Computed values

formula, case, method, remark, "log10(r_net / s⁻¹) per site at 150 °C, competing reactions neglected", "log10(r_net / s⁻¹) per site at 250 °C, competing reactions neglected", "log10(r_net / s⁻¹) per site at 350 °C, competing reactions neglected"
a-SiO₂ with an OH site density of 4.1 sites/nm², "reaction O-H* + RuO4 → O-RuO3(OH)* at a full inhibitor layer of methanesulfonic acid (bound by MeSO3H + OH* → CH3SO3* + H2O; 3.4 per nm²), less one molecule per cell,, A = 1.45 nm², P = 10 Pa", transition-state theory on ωB97M-V//r2SCAN+rVV10, "not checked against measurements; its electronic state is in doubt; one patch of a glass that a learned potential made; the product can fall back, so it assumes a further step that takes 1 s; the slab has a lower form; with estimated vibrations", -21.5, -19.8, -18.5